Simulation summary

r2SCAN linear response, Monte Carlo predicts that L12 MnNi$_{3}$ in Pm$\bar{3}$m (transition: Curie) has a T$_{C}$ from linear-response J$_{ij}$ of 1525 K. Experiment gives it a Curie temperature of 753 K (long-range ordered, long-range ordered state, approximate).
r2SCAN linear response, Monte Carlo gives Ti$_{5}$Co$_{6}$In in Cmmm (transition: Curie) a T$_{C}$ from linear-response J$_{ij}$ of 562 K.